{"compound": "gallium nitride", "system": "H interstitial neighboring Li at the Ga position, μ_tot(q = +1) = 2 μB, μ_tot(q = 0) = 1 μB", "method": "HSE06 + one-dimensional multiphonon theory", "remark": "the carrier changes its orbital on the way; from an extrapolated curve; such values missed their lab check badly, and real capture can be far faster", "hole capture cross section by direct multiphonon emission at 300 K for the defect in charge state 0 [cm²]": 4.7e-16, "hole capture cross section by direct multiphonon emission at 150 K for the defect in charge state 0 [cm²]": 1.2e-16, "hole capture cross section by direct multiphonon emission at 450 K for the defect in charge state 0 [cm²]": 8.8e-16, "nonradiative hole capture coefficient at 300 K, direct multiphonon emission, for a centre initially in charge state 0 [cm³/s]": 4.7e-09, "local Arrhenius activation energy of the cross-section for capturing a hole at charge 0, near 300 K [eV]": 0.05}
{"compound": "amorphous SiO2 with 4.1 OH per 100 Å² of surface", "system": "reaction O-[C3H9Si]* + Hf(OtBu)4 → O-Hf(OtBu)3* + [C3H9Si]OtBu (Hf(OtBu)4 = tetrakis(tert-butoxo)hafnium) at a full inhibitor layer of (dimethylamino)trimethylsilane (bound by SiMe3(NMe2) + H* → SiC3H9* + C2H7N; 2.8 per nm²), 10 Pa gas pressure, 1.45 nm² cell", "method": "transition-state theory on ωB97M-V//r2SCAN+rVV10", "remark": "not checked against measurements; one patch of a glass that a learned potential made; the slab has a lower form; with estimated vibrations", "log10 of the surface reaction rate constant relative to the adsorbed state, k in s⁻¹, T = 250 °C": -15.8}
{"compound": "amorphous oxide with a metal composition of In:Ga:Zn = 1:4:1", "system": "O atom (bonded to 2 Ga and 1 Zn; 1.58 Å from the defect) at an O vacancy holding two H (charge +2; as one H on metal and a hydroxyl; the missing O was bonded to 1 In and 2 Ga; nearest metals Ga at 1.6 Å, Ga at 2.0 Å, In at 2.6 Å, Ga at 3.2 Å and Ga at 3.3 Å)", "method": "HSE06 on r2SCAN geometries", "remark": "such values missed their lab check; a learned potential made the glass", "¹⁷O quadrupolar coupling constant C_Q [MHz]": 3.88}
{"compound": "first intermediate in the aqueous cleavage of the Si-O bond of SiF3-OSi(OH)3 (a cluster model of SiO2) by HO2⁻ (keeping its O-O bond)", "system": "3 further explicit waters, etchant at 1 mol/L, associative path; at this point: adduct", "method": "ωB97M-V/SMD//B3LYP-D4", "Wiberg bond index of the Si–O bond to the leaving group": 0.75, "q_IAO(central Si) [e]": 2.03, "q_IAO(leaving O) [e]": -1.03}
{"compound": "loss of one F atom from adsorbed SiF2I to the surface, forming SiFI* and F*, on Si-terminated TaSi2(10-12)", "method": "optB88-vdW//rev-vdW-DF2", "remark": "the same calculation in rev-vdW-DF2 missed its lab check", "barrier height from the adsorbed reactant to the transition state [eV]": 0.59}
{"compound": "Nb5N6", "space_group": "P63/mcm", "system": "r2SCAN structure", "method": "r2SCAN with spin–orbit coupling + Boltzmann transport with a constant mean free path", "remark": "the same calculation in r2SCAN missed its lab check; a component's sign depends on the scattering that is assumed", "low-field ordinary Hall constant at 295 K for a field applied along the a direction (positive if hole-like) [×10⁻¹⁰ m³/C]": -6.69, "initial slope dρ_H/dB of the ordinary Hall resistivity at 295 K for B ∥ c (negative if electron-like) [×10⁻¹⁰ m³/C]": 1.66, "direction-averaged ordinary low-field Hall coefficient RH at 295 K (negative for electrons) [×10⁻¹⁰ m³/C]": -3.90}
{"compound": "cristobalite-like germanium diselenide", "space_group": "I-42d, tetragonal", "system": "Zn interstitial", "method": "HSE06", "remark": "this charge state isn't settled", "Zn–Se nearest-neighbour bond length for charge +2 [Å]": 2.50, "Zn–Se nearest-neighbour bond length for charge 0 [Å]": 2.45}
{"compound": "freestanding ZrO2 membrane with (100) faces and 6 cation layers, derived from the antipolar orthorhombic Pbca polymorph", "system": "reference cell for hkl: 10.1 × 5.3 × 5.1 Å, O → NH substitutions per face: 2 per 27 Å²", "method": "HSE06 on r2SCAN+rVV10 geometries", "remark": "not checked against measurements; sensitive to the arrangement of H", "absolute value of the vacuum-level discontinuity across the film [eV]": 0.00, "ionisation potential shift relative to the clean slab (measured from the bulk valence band maximum, averaged over the two faces) [eV]": -1.54}